Calculations on Sr3Al2O6 (tristrontium aluminate) (space group R32, No. 155) with r²SCAN0 yield a magnetization M of 0.00 μ_B/atom.
With r²SCANh, we obtain for Ag16Be7MnGe8S32 (space group I-4, No. 82) (remark: the magnetic order is undecided) a magnetization M of 0.08 μ_B/atom.
Calculations on ordered ZnTe0.5Se0.5 (space group R3m, No. 160) with r2SCAN meta-GGA yield a magnetization M of 0.00 μ_B/atom.
With r²SCAN+rVV10, we obtain for TiTa4S10 (space group C2/m, No. 12) a magnetization M of 0.00 μ_B/atom.
With r2SCAN meta-GGA, we obtain for Tb2Pt2Pb (space group P4/mbm) (remark: 4f moments left out) a magnetization M of 0.00 μ_B/atom.
Calculations on BaNpO4 (space group Pbcm, No. 57) with HSE06 hybrid DFT yield a magnetization M of 0.00 μ_B/atom.
With r²SCAN+rVV10, we obtain for Ga2Se2S (space group Imm2, No. 44) a magnetization M of 0.00 μ_B/atom.
Calculations on CdZn2Se3 (space group Cc, No. 9) with HSE06+D3 yield a magnetization M of 0.00 μ_B/atom.
Calculations on Rb3Sn4 (space group Immm, No. 71) with r2SCAN meta-GGA yield a magnetization M of 0.00 μ_B/atom.
With r²SCAN+rVV10, we obtain for BiIr2O6 (space group P-31m, No. 162) a magnetization M of 0.00 μ_B/atom.
With r2SCAN meta-GGA, we obtain for BaCoO2 (space group Cmcm, No. 63) (remark: the magnetic order is undecided) a magnetization M of 0.00 μ_B/atom.
With HSE06 hybrid DFT, we obtain for AlSiCN (space group R3m) a magnetization M of 0.00 μ_B/atom.
Calculations on SrTiSi2O7 (space group P21/c, No. 14) with r²SCAN+rVV10 yield a magnetization M of 0.00 μ_B/atom.
With r²SCAN+rVV10, we obtain for Eu7Er8YTe16 (space group R-3m, No. 166) (remark: 4f moments left out; the magnetic order is undecided) a magnetization M of 0.22 μ_B/atom.
With r²SCAN+rVV10, we obtain for LiGe3SbTe5 (space group R3m, No. 160) a magnetization M of 0.00 μ_B/atom.
With r2SCAN meta-GGA, we obtain for PtCdSi (space group P4/nmm, No. 129) a magnetization M of 0.00 μ_B/atom.
With HSEsol, we obtain for Ba8Bi15PO48 (space group P312, No. 149) a magnetization M of 0.00 μ_B/atom.
With r²SCAN+rVV10, we obtain for orthorhombic ZnGeN2 (space group Pna21) a magnetization M of 0.00 μ_B/atom.
With r2SCAN meta-GGA, we obtain for MgZrN2 (space group P63/mmc) a magnetization M of 0.00 μ_B/atom.
With r²SCANh, we obtain for Dy2AlS (space group Cmcm, No. 63) (remark: 4f moments left out) a magnetization M of 0.00 μ_B/atom.
With r²SCAN+rVV10, we obtain for La7TeI12 (space group R-3, No. 148) a magnetization M of 0.00 μ_B/atom.
Calculations on S8O (octasulfur monoxide) (space group Pca21, No. 29) with r2SCAN meta-GGA yield a magnetization M of 0.00 μ_B/atom.
Calculations on Cu8ZrSi3S12 (space group P1) with B3LYP yield a magnetization M of 0.00 μ_B/atom.
With r2SCAN meta-GGA, we obtain for Li3FeN2 (lithium iron nitride) (space group Ibam, No. 72) a magnetization M of 0.00 μ_B/atom.
Calculations on MgMnGe (space group P4/nmm, No. 129) with r2SCAN meta-GGA yield a magnetization M of 0.00 μ_B/atom.
Calculations on CuScS2 (space group P3m1) with r²SCAN+rVV10 yield a magnetization M of 0.00 μ_B/atom.
Calculations on SmNbRu2 (space group P4/mmm, No. 123) with r2SCAN meta-GGA (remark: 4f moments left out) yield a magnetization M of 0.05 μ_B/atom.
With r2SCAN meta-GGA, we obtain for SrCaMgSi2O7 (space group P21, No. 4) a magnetization M of 0.00 μ_B/atom.
Calculations on Sr2CaMoO6 (space group P21/c, No. 14) with r2SCAN meta-GGA yield a magnetization M of 0.00 μ_B/atom.
Calculations on TbNiGe2 (space group Cmcm) with DFT (PBEsol) (remark: 4f moments left out) yield a magnetization M of 0.00 μ_B/atom.
With r²SCANh, we obtain for ZrTe7Se8O32 (space group P1, No. 1) a magnetization M of 0.00 μ_B/atom.
Calculations on CaSc2O4 (calcium scandate) (space group Pnma, No. 62) with HSE06 hybrid DFT yield a magnetization M of 0.00 μ_B/atom.